compound	space group	theory	result
NiAuSb2	P-3m1	DFT (r2SCAN)	quadrupole coupling size (Au) 211 MHz; highest NQR line (Au) 106 MHz
hexagonal perovskite Ir2MgBa3O9	-	DFT (r2SCAN)	quadrupole coupling size (Ir) 399 MHz; highest NQR line (Ir) 200 MHz
triclinic IrKH2Cl8	P-1, #2	r2SCAN+rVV10	quadrupole coupling size (Ir) 486 MHz; highest NQR line (Ir) 266 MHz
tetragonal CuIrCaGe2	I-4m2, #119	DFT (r2SCAN)	quadrupole coupling size (Ir) 238 MHz; highest NQR line (Ir) 119 MHz
rhombohedral Al4AuGdGe2	R-3m, #166	DFT (r2SCAN)	quadrupole coupling size (Au) 93.3 MHz; highest NQR line (Au) 46.6 MHz
rhombohedral Au2Ba3	R-3c, #167	DFT (r2SCAN)	quadrupole coupling size (Au) 14.6 MHz; highest NQR line (Au) 7.32 MHz
orthorhombic Pt2IrLi	Cmmm, #65	DFT (r2SCAN)	quadrupole coupling size (Ir) 107 MHz; highest NQR line (Ir) 55.3 MHz; field gradient Vzz (Pt) 10.4 ×10²¹ V/m²; field gradient's asymmetry (Pt) 0.24
orthorhombic AuPdNb6	Cmmm, #65	DFT (r2SCAN)	quadrupole coupling size (Au) 70.2 MHz; highest NQR line (Au) 36.4 MHz
CsHg2S2Br	Pmmn	r2SCAN+rVV10	quadrupole coupling size (Hg) 671 MHz; highest NQR line (Hg) 339 MHz
orthorhombic Au2BaAsSe4	I222, #23	r2SCAN+rVV10	quadrupole coupling size (Au) 502 MHz; highest NQR line (Au) 251 MHz
tetragonal Al3Ga4AuLa2	P-4m2, #115	DFT (r2SCAN)	quadrupole coupling size (Au) 164 MHz; highest NQR line (Au) 82.0 MHz
monoclinic AuCsI2Br2	P21/c, #14	r2SCAN+rVV10	quadrupole coupling size (Au) 102 MHz; highest NQR line (Au) 52.0 MHz